First-principles data

Pt3SnS8, neutral Sn-on-Pt antisite defect (site 1 of 2) in a sheet, pure-element reservoirs, 36-atom supercell | DFT (PBEsol) | E_f -0.28 eV
magnesium sulfate (MgSO4) [Pmn21], neutral missing O atom (site 1 of 3), pure-element reservoirs, 24-atom supercell | r2SCAN+D3(BJ)-ATM | E_f 3.02 eV
ZnCo2Rh9 [P4/mmm], neutral missing Rh atom (site 1 of 4), pure-element reservoirs, 48-atom supercell | DFT (PBEsol) | E_f 1.69 eV
Pt3Y8PSe4 [R-3m], neutral missing Y atom (next to 3 Pt and 3 Se), pure-element reservoirs, 32-atom supercell | optPBE-vdW (remark: doubtful: it includes the strain energy of another functional's geometry) | E_f 2.04 eV
GaLi3Cs2O4 [Ibam], neutral missing Li atom (site 1 of 2), pure-element reservoirs, 40-atom supercell | DFT (PBEsol) | E_f 3.99 eV
Al4ScLa [C2/m], neutral missing Sc atom, pure-element reservoirs, 36-atom supercell | DFT (PBEsol) | E_f 1.73 eV
TlKCl2 [R-3m], neutral missing K atom, pure-element reservoirs, 28-atom supercell | mBEEF (remark: doubtful: it includes the strain energy of another functional's geometry) | E_f 5.07 eV
MgRh2PtB [P4/mmm], neutral B vacancy, 30-atom cell, from the pure elements | DFT (PBEsol) | E_f 1.15 eV
Bi2PtSc6 [P31m], neutral native Sc interstitial, pure-element reservoirs, 27-atom supercell | DFT (PBEsol) | E_f 2.34 eV
MgInCl3 [Pm-3m], neutral Mg-on-In antisite, 40-atom cell, from the pure elements | r2SCAN meta-GGA (remark: doubtful: the cell's symmetry or starting geometry may have kept it from a lower structure) | E_f 0.87 eV
Pb3SnS4 [P21/m], neutral Pb vacancy (site 3 of 3), 32-atom cell, from the pure elements | PET-OMat-S (machine-learned potential) | E_f 1.35 eV
IrCoPbO6 [P312], neutral Pb interstitial, 27-atom cell, from the pure elements | DFT-LDA (remark: doubtful: it includes the strain energy of another functional's geometry) | E_f 0.17 eV
W2Ta2S3Se5 [Pm], neutral native Se interstitial, pure-element reservoirs, 24-atom supercell | r2SCAN+D3(BJ) (remark: doubtful: the cells may differ in a second way, such as a distortion that only some of them made, so their differences needn't come from the stated change) | E_f 2.11 eV
ZrTl2S3 [P21/m], neutral missing Zr atom, pure-element reservoirs, 24-atom supercell | r2SCAN+rVV10 | E_f 8.12 eV
W2S3Se [Imm2], neutral H interstitial, 24-atom cell, from the pure elements | rev-vdW-DF2 (remark: doubtful: it includes the strain energy of another functional's geometry) | E_f 1.31 eV
Ni4Pd2PtFe [Pmmm], neutral Fe-on-Pt antisite defect, pure-element reservoirs, 32-atom supercell | r2SCAN meta-GGA (remark: doubtful: it includes the strain energy of another functional's geometry) | E_f -0.22 eV